Calculated properties

Be8PbGe7P16 (P-4) by DFT (r2SCAN) → bulk elastic modulus 88 GPa
B64Hf15LaMg15V (P6/mmm, hexagonal) by DFT (r2SCAN) → mass density 6.82 g/cc, energy above the convex hull of competing phases 79 meV per atom, energy of cohesion 6.05 eV per atom, density of states at the Fermi energy 0.14 per eV per atom
MgNiSc2Te4 (Fd-3m, cubic) by r2SCAN+rVV10 → modulus of rigidity 12 GPa, Young's modulus 32 GPa
PbHgS2 (R-3m), (10-11) surface by r2SCAN+rVV10 (remark: perhaps lowered by a distortion) → γ_surf 0.4 J m⁻²
alpha-GeS, H_{i} center by r2SCAN+rVV10, against HSE06's band edges → H⁺ interstitial formation energy at the valence band edge 0.56 eV
CdPt (P4/mmm, tetragonal), (101) surface plane by DFT (r2SCAN) → γ_surf 1.2 J m⁻²
AlI12LiZr6 (R-3, rhombohedral) by r2SCAN+rVV10 → ΔEf -1.0 eV per atom
orthorhombic BCr2, (100) surface plane by DFT (r2SCAN) → γ_surf 3.3 J m⁻²
C16O2Ta7Zr10 (P-3m1, trigonal), (0001) surface plane by DFT (r2SCAN) → γ_surf 0.1 J m⁻²
2H-WSeS (P63mc), neutral W vacancy by r2SCAN+rVV10 with the RPA's correction → RPA-corrected E_f(V_W) 6.33 eV
Mn2Fe2Rh5Hg3 (Pmmm) by DFT (r2SCAN) (remark: the magnetic order is undecided) → magnetization M 1.5 μB/atom
CaMg15Ge16AsN31 (P1) by hybrid DFT (HSE06) → calculated Eg 3.2 eV
Mg4O48P16TiV3 (P-1, triclinic) by r2SCAN+U (remark: the magnetic order is undecided) → maximum on-site magnetic moment 2.25 Bohr magnetons, saturation magnetization 0.15 T, energy of the lowest non-ferromagnetic order relative to the ferromagnetic state 0.0 meV per magnetic atom
AsOs3P5 (Pmn21, orthorhombic), (100) surface plane by r2SCAN+rVV10 → γ_surf 2.3 J m⁻²
V2W13MoSnAs (I4mm) by DFT (r2SCAN) (remark: the magnetic order is undecided) → maximum on-site magnetic moment 0.46 Bohr magnetons, saturation magnetization 0.00 T, spin polarization ratio at the Fermi energy (absolute value) 0.00 %, energy of the lowest non-ferromagnetic order relative to the ferromagnetic state -0.3 meV per magnetic atom
ThCoC2 (Amm2) by DFT (r2SCAN) → magnetization M 0.0 μB/atom